Formula & Symmetry & Functional & Length of lattice vector a [angstrom] & experimental value \\
\hline
mercury thioindate & Fd-3m, No. 227 & PBEsol & 10.873 & a = 10.812 Å (spinel) \\